Calculated properties

At the HSE06 level, the In(Hf)–V(O) pair in monoclinic hafnia [#14] (in its lowest form at each charge) (remark: not checked against measurements) shows a transition level ε(-1/+1) measured from the VBM of 3.53 eV, a linear pressure coefficient of ε(+1/-1) − E_VBM of -2 meV/GPa and a d[EC − ε(+1/-1)]/dP of 2 meV/GPa.
At the rev-vdW-DF2 level, the band of the Si-H stretch of SiH bonded to three Si (4 modes per cell) at the reacting site after the step SiCl4(g) → SiCl3* + Cl* (at two bonded surface atoms (bare Si and bare Si)) on otherwise hydrogen-covered silicon (110) face (1.3 nm² cell) (remark: the product may have lower forms) shows an average length of the stretching bonds of 1.500 angstrom.
At the binary-encounter-Bethe (BEB) theory on G0W0 levels//ωB97X-D3(BJ) level, gaseous ZrClBr3 (name: tribromochlorozirconium) (remark: not checked against measurements) shows a total electron-impact ionization cross section at 12 eV of 0.396 Å², a total electron-impact ionization cross section at 15 eV of 3.82 Å², a total electron-impact ionization cross section at 20 eV of 9.11 Å², a total electron-impact ionization cross section at 30 eV of 15.3 Å², a total electron-impact ionization cross section at 50 eV of 19.6 Å² and a total electron-impact ionization cross section at 70 eV of 19.9 Å².
At the rev-vdW-DF2 level, a bilayer of α-In2Se3-type In2Te3 (fourfold side up) on α-In2Se3-type In2Te3 (fourfold side down) midway between AbBcA BaCcB and AbBcA CbAaC stacking (sites lettered from the bottom, anions in capitals) (remark: not checked against measurements; a layer's own planes slip at some shifts, so it may keep its form only by symmetry; a layer's own planes begin to slip between the stable stackings; sensitive to the choice of valence shells) shows an energy referenced to the AbBcA BaCcB stacking order of 33.03 meV per unit cell.
According to r2SCAN, Al on Hf's site in a stack of amorphous HfO2 between Ru(0001) electrodes (5.5 Å from the electrode's outer plane at interface 1, in the amorphous HfO2, at a site bonded to 8 O, 10.5×10¹³ per cm²) (remark: one site in one model) has a charge state of the defect when the electrode sets the Fermi level of -1 e, a change in the electrode's Bader electron count caused by the defect of -0.38, an atoms-in-molecules (AIM) net charge on the aluminum atom of 2.60 e and a closest-neighbor bond length of the Al atom, to O of 1.870 angstrom.
According to optB88-vdW//rev-vdW-DF2, Al/Ru-terminated RuAl(110) with adsorbed Ru(PF₃) (remark: the same calculation in rev-vdW-DF2 missed its lab check) has an E_form using solid Ru and HF, PH₃ and H₂ gases as references of -1.56 eV.
At the r2SCAN level, an O atom (bonded to 2 In; to 3 In without the defect; 1.49 Å from the defect) at interstitial H (charge -1; as a hydroxyl; nearest metals In at 2.3 Å, In at 2.7 Å, In at 2.7 Å, In at 2.8 Å and In at 3.1 Å) in In₂O₃ in the amorphous phase (remark: such values missed their lab check; a learned potential made the glass; it may ionize in a larger cell; metals trap two of the electrons, and in HSE06 such forms are almost never as stable as charge +1; includes a lasting rearrangement of the glass) shows an electric quadrupole coupling constant C_Q of the O-17 nucleus of -4.24 MHz and an electric field gradient asymmetry parameter of 0.56.
At the PBEsol level, the band of the symmetric Co-C stretch of CH bonded to two C and Co (one mode per cell) at the reacting site after the step CoCp(CO)2 → Co(C5H5)(CO)* + CO* on bare Rh(111) (1.0 nm² cell) (remark: such values missed their lab check in r2SCAN+rVV10; the product may have lower forms) shows a harmonic wavenumber of 410 1/cm.
At the rev-vdW-DF2 level, an ordered monolayer of the phosphonic acid C11H25O3P (R-PO(OH)2 → RPO3H* + ½ H2, R = undecyl) on bare Au(111) surface (4.58 molecules per nm², 1 per cell) (remark: this kind of calculation missed its lab check; such tilts were far too large; without the herringbone reconstruction) shows an off-normal tilt of the molecular chains of 38 °.
According to PBEsol, indium(III) phosphide (InP) [#186] (wurtzite structure, in tension along [10-10], other stresses relaxed) (remark: the same calculation in r2SCAN missed its lab check) has an ideal tensile strength (ITS, first local maximum in true stress) of 11.9 GPa.
According to HSE06, the C(O)–V(O) pair in α-aluminum oxide (net spin 1 μB at charge +1 and 0 μB at charge 0, in a metastable form at charge +1) (remark: such values missed their lab check) has a Franck–Condon shift dFC in charge state +1, from the geometry of charge state 0 of 1.28 eV, a Huang–Rhys factor in charge state +1, starting from the geometry of charge state 0 of 19, an accepting-mode phonon energy ħΩ for charge state +1, along the +1/0 configuration coordinate of 58 meV, a Franck–Condon shift dFC in charge state 0, from the geometry of charge state +1 of 1.25 eV, a Huang–Rhys factor in charge state 0, starting from the geometry of charge state +1 of 19 and an accepting-mode phonon energy ħΩ for charge state 0, along the +1/0 configuration coordinate of 57 meV.
At the r²SCAN with a full core hole level, an O atom (neighbours Ga at 1.83 Å (which has 4 O), Zn at 1.90 Å (4 O), In at 2.11 Å (6 O)) in In-Ga-Zn oxide (amorphous, 2:1:1 metal atomic ratio) (defect-free, quenched sample 7, 1 eV broadening, energy scale calibrated to ZnO's measured peak) (remark: not checked against measurements; a learned potential made the glass) shows a X-ray absorption cross-section σ at O K-edge peak 1 of 3 of 0.82 Mb, an O K-edge XAS peak cross-section (peak 2 of 3) of 0.88 Mb and an O K-edge XANES peak cross-section (peak 3 of 3) of 0.93 Mb.
At the LAK on r²SCAN geometries level, a Ga atom (neighbours O at 1.80 and 1.85 Å; H at 1.68 Å; nearest metal Zn at 2.77 Å; 1.66 Å from the defect) with the most spin in its sphere at an O vacancy holding one H (charge 0; as H on metal; the missing O was bonded to 2 In and 1 Ga; nearest metals Ga at 1.7 Å, In at 2.0 Å, In at 2.4 Å, Ga at 3.3 Å and Zn at 3.4 Å) in amorphous InGaZnO₄ quenched at 3 K/ps (remark: a learned potential made the glass; it may ionize in a larger cell; this form is never the stable one in HSE06) shows a s-like net spin within the atom's PAW radius of 0.110 electrons, a p component of the local spin magnetization in the PAW sphere of 0.109 electrons and a l = 2 spin population in the atom's PAW augmentation sphere of 0.008 electrons.
At the r²SCAN + T-matrix level, Cr on B's site in cubic BAs [F-43m] (neutral, 3 unpaired electrons) (remark: not checked against measurements; leaves out scattering by the defect's spin or reorientation; rough, as an atom is too loosely held to be harmonic) shows a lowest resonance frequency in phonon scattering from the phase shifts, including broad resonances of 0.91 THz.
At the G0W0@ωB97X-D3(BJ)//ωB97X-D3(BJ) level, gaseous AlCl2(OtBu) (name: (tert-butoxo)dichloroaluminium) (remark: not checked against measurements) shows an electron binding energy of occupied level 8, numbered downward from the highest with degenerate levels taken together of 13.5 eV, an electron binding energy of occupied level 9, numbered downward from the highest with degenerate levels taken together of 13.8 eV, an electron binding energy of occupied level 10, numbered downward from the highest with degenerate levels taken together of 14.4 eV, an electron binding energy of occupied level 11, numbered downward from the highest with degenerate levels taken together of 15.0 eV, an electron binding energy of occupied level 12, numbered downward from the highest with degenerate levels taken together of 15.8 eV and an electron binding energy of occupied level 13, numbered downward from the highest with degenerate levels taken together of 16.5 eV.
At the HISS level, an O vacancy decorated with 2 H atoms in the interfacial region of SiO₂ on the polar faces of GaN (2.5 Å into the amorphous SiO2 from interface 1, the Ga face, (0001), of GaN against SiO2) (remark: one site in one model; the defect moves or rebonds away from this site; not checked against measurements) shows an energy released on binding 2 free H atoms at constant charge +2 of 5.75 eV and a binding energy w.r.t. 2 gas-phase H atoms (positive when bound), mid-gap Fermi level of GaN of 5.75 eV.
According to r2SCAN, F_i in a-Ga-Zn-O (Ga:Zn = 1:5) (charge -1, as a fluoride ion, with F bonded to Ga at 2.00 Å, Zn at 2.04 Å, Zn at 2.30 Å) (remark: a learned potential made the glass) has a highest harmonic LVM wavenumber of the defect in a rigid host of 370 1/cm and a Bader partial charge on that fluorine of -0.80 e.
According to r²SCAN+rVV10, a wurtzite-phase Al₀.₆₇Sc₀.₃₃N(0001) layer between two platinum (111) contacts held at the same potential (8 cation planes thick, ordered alloy with zigzag chains of the rarer cation, fcc Pt strained to fit the film, abrupt single-domain model, with 1 N removed and 1 O added for each outermost cation at its top interface, polarized away from the top interface, at the interface that the polarization points toward) (remark: not checked against measurements) has a number of contacts from film Al to electrode Pt, normalized by interface area of 10.9 per nm², a shortest contact distance between film Al and electrode Pt atoms of 2.51 angstrom, a mean contact distance d(Al_film–Pt_electrode) of 2.70 angstrom, a number of contacts from film Sc to electrode Pt, normalized by interface area of 14.5 per nm², a shortest contact distance between film Sc and electrode Pt atoms of 2.68 angstrom and a mean contact distance d(Sc_film–Pt_electrode) of 3.13 angstrom.
According to transition-state theory on PBEsol, a single Bi adatom at a close-packed step of Ta(110) (remark: the same calculation in r2SCAN+rVV10 missed its lab check on barriers; the prefactor is assumed, and may be tenfold off) has a push-out rate per path for descending the step at 25 °C of 4.1e-05 s⁻¹, a push-out rate per path for descending the step at 100 °C of 0.084 s⁻¹, a push-out rate per path for descending the step at 250 °C of 490 s⁻¹ and a push-out rate per path for descending the step at 400 °C of 60000 s⁻¹.
At the r²SCAN+rVV10 level, the reaction 1/2 O2(g) → O(surface) on initially bare Ir(100), after adsorbing 6.8 O per nm² (1.18 nm² cell) (remark: this method missed its lab check) shows an average reaction energy from zero to this coverage of -2.20 eV and a mean energy of reaction for raising the coverage from 3.4 per nm² to this value of -2.21 eV.
At the ωB97M-V//ωB97X-D3(BJ) level, the bimolecular gas-phase exchange HfI₄ + BCl₃ → HfClI₃ + BCl₂I (remark: not checked against measurements) shows an enthalpy of reaction at 298 K of 11.8 kJ/mol, a reaction free energy ΔG at 100 °C and 1 bar of 1.2 kJ/mol, a reaction free energy ΔG at 200 °C and 1 bar of -1.9 kJ/mol, a reaction free energy ΔG at 300 °C and 1 bar of -5.0 kJ/mol and a reaction free energy ΔG at 400 °C and 1 bar of -8.3 kJ/mol.
At the HSE06 level, the La(Zr)–Si(Zr) pair in monoclinic zirconium dioxide (charge 0, spin 1/2, about C1 symmetry, nucleus: O with 1 O at 2.13 Å and 3 Zr at 2.19 to 2.27 Å, with the most spin) (remark: a lower, rearranged state exists) shows a Fermi contact hyperfine coupling a_iso of ¹⁷O of -64.1 MHz, an anisotropic part b of the ¹⁷O hyperfine interaction (A∥ = a_iso + 2b) of -111 MHz, an e²qQ/h for ¹⁷O of -11.5 MHz, an asymmetry parameter η of 0.09, a N↑ − N↓ in the atom's Voronoi cell of 0.711 electrons and a spin-up minus spin-down s occupation in the atom's PAW sphere of 0.013 electrons.
According to HISS, the N(O) defect in hafnon (hafnium orthosilicate) (net spin 1 μB at charge 0 and 0 μB at charge -1) has a mass-weighted displacement ΔQ between charge states 0 and -1 of 2.70 amu^½ Å and a largest single-atom relaxation between charge states 0 and -1 of 0.14 angstrom.
At the HSE06 level, the Mn(Ga)–V(Ga) pair in alpha-gallium(III) nitride (charge 0, spin 5/2, about Cs symmetry, nucleus: Ga with 4 N at 1.92 to 1.95 Å, 5.54 Å from the atom with the most spin, mean of 2 alike) (remark: may be spin-contaminated; the isotropic part lacks core polarization) shows a ⁶⁹Ga isotropic hyperfine coupling of -20.4 MHz and a b(⁶⁹Ga) (axial hf term, A∥ = a + 2b) of -0.17 MHz.